First-principles data

transition-state theory on ωB97M-V//r²SCAN+rVV10 run on OH-terminated amorphous SiO2 (4.1 OH nm⁻²), MoO2Cl2 adsorbed on a full inhibitor layer of phenylphosphonic acid (bound by PhPO3H2 + OH* → PC6H6O3* + H2O; 3.4 per nm²), less one molecule per cell,, 1.45 nm² cell, gas at 10 Pa (remark: not checked against measurements; one patch of a glass that a learned potential made; the slab has a lower form; with estimated vibrations) finished: log10 θ_eq of the intact molecule at 400 °C, neglecting reactions = -3.0